* AuS2Cl [C2221], using the AuS2Br cell parameters: BEEF-vdW (remark: without LO-TO splitting) ω_max(Γ) 619 cm^-1
* ordered Hf0.5Ti0.5Ge2 [Amm2]: PET-OMat-S (machine-learned potential) (remark: without LO-TO splitting) ω_max(Γ) 243 cm^-1
* NaCu3TiS4 [P-43m]: PBEsol (remark: without LO-TO splitting) ω_max(Γ) 476 cm^-1
* RuTa3 [Pm-3n]: PBEsol (remark: without LO-TO splitting) ω_max(Γ) 267 cm^-1